Within HSE06 on r²SCAN geometries, the recoil ejection of Br from the surface of bare buckled-dimer Ge(100)-p(2×2) + Br (4.7 nm⁻²) (Br recoil perpendicular to and away from the surface, outermost site, 1 Br–Ge surface bond, cell area 1.28 nm², 0 K) (remark: the same calculation in r2SCAN missed its lab check on differences between elements' cohesive energies) is found to have a vertical dissociation energy for removing a neutral bromine atom at fixed geometry of 2.99 eV.
The recoil ejection of Mo from the surface of initially bare Mo(100), then modified (added N: 2.5 per nm²) (kick along the outward normal to the Mo atom, which has 9 Mo-Mo and 2 Mo-N bonds to the surface and lies 0.47 Å below the highest atom, 0.79 nm² cell at 0 K) was studied in RPBE on r²SCAN geometries (remark: the same calculation in r2SCAN missed its lab check on differences between elements' cohesive energies), where its vertical dissociation energy for removing a neutral molybdenum atom at fixed geometry equals 6.56 eV.
Within r2SCAN, the recoil ejection of Al from the surface of Br-modified Al(110) (6.7 Br nm⁻² added to the bare surface) (Al given momentum along the outward surface normal, 7 Al-Al and 2 Al-Br bonds to the rest of the surface, Δz = 2.24 Å below the highest atom, 0.90 nm² cell, 0 K) (remark: this method missed its lab check on differences between elements' cohesive energies) is found to have a vertical dissociation energy for removing a neutral aluminum atom at fixed geometry of 4.15 eV.
The recoil ejection of Br from the surface of initially bare Si(100), with buckled dimers (p(2×2)), then modified (added Br: 13.5 per nm²) (kick along the outward normal to the Br atom, which has 1 Br-Si bond to the surface and is outermost, 1.18 nm² cell at 0 K) was studied in r2SCAN (remark: this method missed its lab check on differences between elements' cohesive energies), where its vertical dissociation energy for removing a neutral bromine atom at fixed geometry equals 3.62 eV.
The recoil ejection of Br from the surface of initially bare amorphous HfO2, then modified (added HBr: 7.5 per nm²) (kick along the outward normal to the Br atom, which has no covalent bonds to the surface and lies 2.23 Å below the highest atom, 1.19 nm² cell at 0 K) was studied in PBEsol on r²SCAN geometries (remark: not checked against measurements; it's an ion on the surface but leaves neutral, so this includes moving an electron; a learned potential made the glass), where its vertical dissociation energy for removing a neutral bromine atom at fixed geometry equals 5.03 eV.
Within PBEsol on r²SCAN geometries, the recoil ejection of GaCl from the surface of Cl-for-OH exchanged (5.2 nm⁻²) reconstructed amorphous InGaZnO4 with OH (kick along the outward normal to the group GaCl as a whole with ligands that it shared with its neighbours, which has 3 Ga-O and 1 Cl-In bonds to the surface and whose Ga lies 3.27 Å below the highest atom, 1.16 nm² cell at 0 K) (remark: not checked against measurements; a learned potential made the glass) is found to have a neutral GaCl removal energy at frozen geometry of 8.43 eV.
Within PBEsol on r²SCAN geometries, the recoil ejection of O from the surface of fluorinated α-Al2O3(0001), with 15.3 bridging F per nm², then modified (O replaced by 2 F: 0.7 per nm²) (kick along the outward normal to the O atom, which has 3 O-Al bonds to the surface and lies 4.54 Å below the highest atom, 1.37 nm² cell at 0 K) (remark: not checked against measurements) is found to have a vertical dissociation energy for removing a neutral oxygen atom at fixed geometry of 10.26 eV.
The recoil ejection of F from the surface of (101) surface of α-cristobalite (SiO2) with 4.9 F nm⁻² (PKA: outermost F, F-Si bonds to the surface: 1, polar angle 50° from the outward normal, random unblocked azimuth, 1.63 nm² cell, 0 K) was studied in r2SCAN (remark: not checked against measurements), where its vertical dissociation energy for removing a neutral fluorine atom at fixed geometry equals 7.06 eV.
The recoil ejection of MoF3S from the surface of F-modified monolayer MoS2 (2.9 F/nm²) (whole MoF3S group kicked along the outward surface normal, 1 Mo–S bond to the surface, group's Mo atom 1.57 Å below the topmost atom, 1.40 nm² cell, 0 K) was studied in RPBE on r²SCAN geometries (remark: not checked against measurements), where its neutral MoF3S removal energy at frozen geometry equals 1.44 eV.
Within r2SCAN, the recoil ejection of H from the surface of AlN(0001), with OH on three in four of the top Al atoms and H2O on the rest (kick along the outward normal to the H atom, which has 1 H-O bond to the surface and is outermost, 1.00 nm² cell at 0 K) (remark: not checked against measurements) is found to have a vertical dissociation energy for removing a neutral hydrogen atom at fixed geometry of 5.34 eV.